Simulation summary

With PBEsol, we obtain for the LuTi2N2(001) surface (Immm, No. 71) a workfunction of 2.46 eV. Calculations on Sc3HfZrCN4 (P63mc, No. 186) with r²SCAN yield a ρ_calc of 6.60 g/cc, an energy above the lowest-energy combination of other phases of 130 meV per atom, a cohesive energy (E_coh) of 6.92 eV/atom and a DOS at the Fermi level of 0.16 per eV per atom. With r²SCAN, we obtain for Hf5O2 (C2/c) a B_0 of 168 GPa. Calculations on Cu5Co6O12 (R3m, No. 160) with r2SCAN+U+rVV10 yield an E_f of -1.01 eV/atom. With r2SCAN+rVV10, we obtain for ThFe2Co2Si2P10 (C2/m, No. 12) an E_f of -0.60 eV/atom. With r²SCAN, we obtain for Li5V12O30 (P2/m) a B_0 of 99 GPa. Calculations on In5Ta8N10 (P4/n, No. 85) with r²SCAN yield a magnetic moment per atom of 0.00 μ_B/atom. Calculations on a neutral missing O atom (VO) in AgBi2O6 (C2/m, No. 12) (O-rich) with r²SCAN yield a ΔE_f of 0.53 eV.